Simulation summary

LC-ωPBE-D3(BJ)/SMD//B3LYP-D4 with no outer waters and a literature proton hydration energy gives the aqueous half-reaction [VO2(H2O)4]⁺ + e⁻ ⇌ [VO(OH)2(H2O)2] + H2O (remark: the same calculation in ωB97M-V/SMD missed its lab check; the method's mean absolute error on like measurements is 0.44 V) a standard reduction potential vs SHE of 1.01 V. B2GP-PLYP-D3(BJ)//ωB97X-D3(BJ) gives the gas-phase dissociative ionization e⁻ + Mg(iPr)Cl → Mg(iPr)⁺ + Cl + 2 e⁻ (remark: not checked against measurements) a thermochemical threshold energy at 0 K of 11.03 eV. r2SCAN+rVV10 predicts that SiMe4 adsorbed on bare Ti(0001) (molecular adsorption, coverage 0.84 nm⁻²) (remark: the slab's magnetism is unchecked; the slab's magnetism is probably much exaggerated) has a work function change on adsorption of -0.53 eV and a magnitude of the adsorbate's Hirshfeld spin moment of 0.39 μB. RPBE//rev-vdW-DF2 gives bond scission in CH3CHCH* yielding CH2CHCH* + H* on hexagonal MoSi2(10-11) terminated by Si atoms (remark: not checked against measurements) a reaction energy (each species adsorbed separately) of 0.18 eV. HISS predicts that a Si dangling bond (backed by two O and one Si) with added OH near the interface of SiO2 on Si(110) (at a depth of 1.4 Å in amorphous SiO2 from interface 1) (remark: one site in one model; shallow levels aren't counted; a lower structure may be missing) has a stable charge across the gap of Si of 0.00 e. optB88-vdW//rev-vdW-DF2 predicts that H–I bond scission in HI* to give H* and I* on Al-terminated γ-TiAl(110) (remark: not checked against measurements) has a reaction energy (each species adsorbed separately) of -1.74 eV. HISS gives near-interfacial V_O in model 2 of an amorphous SiO2/InGaZnO4 bilayer, both layers amorphous (5.4 Å into the amorphous SiO2 from interface 1, total charge 0, reaction: Si-Si + a free H atom → Si• + H-Si, or a bridge of H) (remark: one path at one site in one model; the start was held apart, and is no minimum; a doubtful saddle; no saddle lies above both ends; not checked against measurements) a forward barrier of 0.00 eV. r2SCAN+rVV10 gives P42/nmc-phase ZrO2 with 12.5% Nb cation substitution compensated by vacancies on 3.12% of the cation sites (σ = 0, single SQS configuration, Zr27Nb4O64) an effective coordination number of Nb of 5.2, a mean bond length of Nb of 1.967 Å, an effective coordination number of Zr of 6.5, a mean bond length of Zr of 2.144 Å, an effective coordination number of O of 3.1 and a mean bond length of O of 2.115 Å. HSE06 predicts that O in an interstitial position in aluminum nitride (ground-state configuration in each charge state) (remark: the same atoms are lower as another defect; not checked against measurements) has a transition level above valence band (+1/0) of 1.08 eV, a pressure coefficient of the transition level's height above the valence band (+1/0) of -8 meV/GPa and a pressure coefficient of the transition level's depth below the conduction band (+1/0) of 52 meV/GPa. harmonic transition-state theory on optB88-vdW//rev-vdW-DF2 gives Ru(OH)* + H* -> Ru* + H2O* on ruthenium(0001) (remark: the same calculation in rev-vdW-DF2 missed its lab check on barriers; the saddle is only one stage's, and another may be higher; DFT didn't follow the whole path) a log10 of the forward rate constant in s⁻¹ (200 °C, per site at unit coverages) of -3.5, a log10 of the forward rate constant in s⁻¹ (300 °C, per site at unit coverages) of -0.6, a log10 of the forward rate constant in s⁻¹ (400 °C, per site at unit coverages) of 1.5 and a log10 of the backward rate constant in s⁻¹ (300 °C, per site at unit coverages) of 7.6. LAK on r2SCAN geometries gives an O atom (bonded to 1 In and 2 Ga; 3.00 Å from the defect) at interstitial H (charge -1; as H on metal; nearest metals Zn at 1.6 Å, Zn at 1.7 Å, Zn at 2.9 Å, Zn at 3.1 Å and In at 3.3 Å) in low-density a-InGaZnO4 (ρ = 5.53 g/cm³) (remark: such values missed their lab check; a learned potential made the glass; usually not the lowest form at this charge) a quadrupole coupling C_Q of ¹⁷O of 5.76 MHz. r2SCAN+rVV10 predicts that the reaction O-H* + ZrCp(NMe2)3 → O-Zr(NMe2)3* + CpH (first ligand exchange) on hydroxylated monoclinic ZrO2(-111), with 4.5 bridging OH per nm² (1.33 nm² cell) has a length of the new Zr-O bond in the product of 1.92 Å.